Computed values

1. trigonal ScCsSe₂ (space group #164): GW (G0W0@HSE06) calculated energy gap 3.12 eV
2. HfSi3C4 (space group P-4m2), on the lattice of TiSi3C4: DD-RSH-CAM calculated energy gap 1.40 eV
3. trigonal Zn₂Co₂Ge (space group #164): HSE06 calculated energy gap 0.00 eV
4. monoclinic Pt₂TaS₃Te₂Se (space group #8): r2SCAN+D3(BJ)+SOC calculated energy gap 0.00 eV
5. tetragonal AlGaY₂N₄ (space group #82): PBEsol calculated energy gap 2.56 eV
6. tetragonal Bi₂MgSrK₂ (space group #115): LDA calculated energy gap 0.52 eV
7. trigonal In₂Pd₄Mg₃ (space group #164): LDA calculated energy gap 0.00 eV
8. orthorhombic PtCoB₂ (space group #38), on the lattice of CoNiB2: revTPSS calculated energy gap 0.00 eV